formula	case	theory	remark	result
dried amorphous SiO2 surface with strained, exposed Si and a free OH density of 1.4 nm⁻²	Si atom (in C6H16NSi; bonded to 2 H and N, and to O of the surface) of reacted SiH3(NiPr2) (split into C6H16NSi (on O) and H (on Si)), coverage 0.69 per nm²	r²SCAN ΔSCF on r²SCAN+rVV10 geometries	its lab check passed, but had no case like this; one small patch, and a learned potential made the glass; the surface is metastable, as it has a lower form; other products may be lower	Si 2p3/2 XPS peak position on a binding-energy scale zeroed at the adsorbate-free surface's vacuum level and calibrated with one measured line 106.85 eV; ΔE_B(Si 2p3/2) relative to the substrate line -1.96 eV; Si 2p3/2 core-level shift excluding final-state screening, relative to the same line of the substrate -1.61 eV; relaxation contribution to the Si 2p3/2 chemical shift with respect to the substrate peak -0.35 eV
bare Si(100), with buckled dimers (p(2×2))	surface Si atom (bonded to 3 Si, and to W of the adsorbate; 0.3 Å below the adsorbate-free surface's top heavy atom) beside reacted WOCl4 (split into Cl2OW (on Si) and 2 × Cl (on Si)), coverage 0.85 per nm²	PBEsol ΔSCF on r²SCAN+rVV10 geometries	its lab check passed, but had no case like this; other products may be lower	Si 2p3/2 XPS peak position on a binding-energy scale zeroed at the adsorbate-free surface's vacuum level and calibrated with one measured line 104.51 eV; ΔE_B(Si 2p3/2) relative to the substrate line 0.17 eV
bare NiSi(010), in the setting Pnma, whose b is the shortest axis	surface Si atom (bonded to 4 Ni and Si, and to Si of the adsorbate; 0.1 Å above the adsorbate-free surface's top heavy atom) beside reacted SiMe2Cl2 (split into C2H6ClSi (on Ni and Si) and Cl (on Si)), coverage 0.89 per nm²	RPBE ΔSCF on r²SCAN+rVV10 geometries	its lab check passed, but had no case like this; the thin slab distorts; the surface is metastable, as it has a lower form; other products may be lower	binding energy E_b of the silicon 2p3/2 level with respect to the Fermi energy after calibration to one experimental line 99.21 eV; ΔE_B(Si 2p3/2) relative to the substrate line -0.47 eV
(111)-oriented CoSi2 with a bare surface ending in the atomic planes Si, Co, Si	Si atom (bonded to 4 O, and to Co of the surface) of intact adsorbed Si(OEt)4, coverage 0.91 per nm²	RPBE ΔSCF on r²SCAN+rVV10 geometries	its lab check passed, but had no case like this	binding energy E_b of the silicon 2p3/2 level with respect to the Fermi energy after calibration to one experimental line 102.24 eV; ΔE_B(Si 2p3/2) relative to the substrate line 2.74 eV
bare (0001) β-Si3N4	Si atom (bonded to 3 C and Cl) of intact adsorbed SiMe3Cl, coverage 0.67 per nm²	r²SCAN ΔSCF on r²SCAN+rVV10 geometries	its lab check passed, but had no case like this; the surface is metastable, as it has a lower form; at best metastable, as a reacted form is lower	Si 2p3/2 XPS peak position on a binding-energy scale zeroed at the adsorbate-free surface's vacuum level and calibrated with one measured line 107.52 eV; ΔE_B(Si 2p3/2) relative to the substrate line 0.71 eV; Si 2p3/2 core-level shift excluding final-state screening, relative to the same line of the substrate 0.46 eV; relaxation contribution to the Si 2p3/2 chemical shift with respect to the substrate peak 0.25 eV
pristine (0001) facet of α-phase Al2O3	Si atom (in Cl5Si2; bonded to 3 Cl and Si) of reacted Si2Cl6 (split into Cl5Si2 (on Al and O) and Cl (on Al)), coverage 0.73 per nm²	PBEsol ΔSCF on r²SCAN+rVV10 geometries	its lab check passed, but had no case like this; other products may be lower	Si 2p3/2 XPS peak position on a binding-energy scale zeroed at the adsorbate-free surface's vacuum level and calibrated with one measured line 107.28 eV
bare RuAl(110)	Si atom (in SiH; bonded to H, and to 2 Ru of the surface) of reacted SiH2I2 (split into SiH (on Ru), H (on Ru), I (on Ru) and I (on Al and Ru)), coverage 1.00 per nm²	RPBE ΔSCF on r²SCAN+rVV10 geometries	its lab check passed, but had no case like this; other products may be lower	binding energy E_b of the silicon 2p3/2 level with respect to the Fermi energy after calibration to one experimental line 99.35 eV
Ir(111) with a quarter monolayer of O adsorbed at fcc hollows in a (2×2) pattern	Si atom (in Cl2Si; bonded to 2 Cl, and to O and Ir of the surface) of reacted Si2Cl6 (split into Cl2Si (on Ir and O), Cl3OSi (with O from the slab, on Ir) and Cl (on Ir)), coverage 0.98 per nm²	RPBE ΔSCF on r²SCAN+rVV10 geometries	its lab check passed, but had no case like this; other products may be lower	binding energy E_b of the silicon 2p3/2 level with respect to the Fermi energy after calibration to one experimental line 101.42 eV